First-principles data

## amorphous InGaZnO4 (cooled at 270 K/ps), O atom (bonded to 2 Ga and 1 Zn at 1.86 to 1.96 Å), defect-free, quenched sample 1
LAK on r²SCAN geometries results
remark: such values missed their lab check; a learned potential made the glass
nuclear quadrupole coupling constant C_Q of ¹⁷O: 5.12 MHz